DFT results

Calculations on the dissociation of adsorbed MoO(CH$_{3}$)Cl into adsorbed MoO(CH$_{3}$) and Cl on Mo(110) with r2SCAN+rVV10//rev-vdW-DF2 (remark: this method puts whole depositions too far uphill) yield a reaction energy for separately adsorbed reactants and products of -0.56 eV. Calculations on a Si atom (bonded to 4 O at 1.61 to 1.63 Å; 1.7 Å into the amorphous SiO2 from the interface) in a stack of SiO2 on Si3N4 with HSE06 (remark: one small model of the interface) yield a ground-state IAO charge of Si of 1.83 e.